DFT results

Task: estimate the r²SCAN+rVV10 result for monoclinic K3Cu2HgCl9 (potassium copper mercury chloride) (C2/m).
Answer: net spin moment 0.00 μB per atom

Q: What does r²SCAN+rVV10 give for monoclinic CsCrP2OS6 (C2)?
A: The net spin moment is 0.27 μB per atom.

Task: estimate the r²SCAN+U result for monoclinic Sr2RhPuO6 (strontium rhodium plutonium oxide) (P21/c).
Answer: net spin moment 0.30 μB per atom

Q: What does r²SCAN+rVV10 give for PbOsCl6 (C2/c)?
A: The net spin moment is 0.00 μB per atom.

Task: estimate the r²SCAN+rVV10 result for Sc2PuI6 (C2/m).
Answer: net spin moment 0.00 μB per atom

Q: What does r²SCAN+U give for monoclinic CaPuTi2O6 (calcium plutonium titanium oxide) (Pc)?
A: The net spin moment is 0.00 μB per atom.

Q: What does r2SCAN give for orthorhombic Ti6NiRh5 intermetallic (Immm)?
A: The net spin moment is 0.00 μB per atom.

Q: What does r2SCAN give for tetragonal YPuO4 (yttrium plutonium oxide) (P4/mmm)?
A: The net spin moment is 0.50 μB per atom.

Q: What does r²SCAN+rVV10 give for TiNb4Te8 (P63/mmc)?
A: The net spin moment is 0.00 μB per atom.

Q: What does r2SCAN give for triclinic KGeH2F8 (P-1)?
A: The net spin moment is 0.08 μB per atom.

Q: What does r2SCAN give for tetragonal Mn2Ir5AlB2 (manganese iridium aluminum boride) (P4/mbm)?
A: The net spin moment is 0.00 μB per atom.

Q: What does r2SCAN give for hexagonal YCuO3 (yttrium copper oxide) (P63cm)?
A: The net spin moment is 0.00 μB per atom.

Task: estimate the r2SCAN result for orthorhombic PuCu6Al6 intermetallic (Immm).
Answer: net spin moment 0.00 μB per atom

Task: estimate the r²SCAN+U result for trigonal LiTlNpF6 (lithium thallium neptunium fluoride) (P-31c).
Answer: net spin moment 0.33 μB per atom

Task: estimate the r2SCAN result for monoclinic Nb5VRu4 intermetallic (C2/m).
Answer: net spin moment 0.00 μB per atom

Task: estimate the r²SCAN+U result for monoclinic Bi2FeTiO6 (bismuth iron titanium oxide) (C2/c).
Answer: net spin moment 0.00 μB per atom